Calculated properties

Y2AuPd3 [P4mm], +1.5% uniaxial strain along [100] by r²SCAN => volume per atom 19.6 A^3/atom
tetragonal Mn<sub>2</sub>NiZnC [#123] by SCAN (remark: doubtful) => volume per atom 11.7 A^3/atom
O3-NaCoO<sub>2</sub>, -0.5% uniaxial strain along [1-100] by GGA-PBEsol (remark: doubtful) => electron effective mass 1.06 m_0
rhombohedral AgInSeTe [#160], -1.2% biaxial strain in the (0001) plane by r²SCAN => perpendicular strain ε<sub>⊥</sub> along the (0001) normal 1.222 %